First-principles data

When Cu5LiP2S8 [Pm] is calculated with r²SCAN, the density is 3.82 g/cm³, the energy above competing phases is 3 meV/atom and the cohesive energy is 3.71 eV/atom.